Computed values

- Mg4PtPdGe2 (P-6m2): PET-OMat-S (machine-learned potential) (remark: without LO-TO splitting) highest optical phonon frequency at Γ 308 cm⁻¹
- V2Pt3 (Cmcm): HSE mean atomic volume 14.1 Å³/atom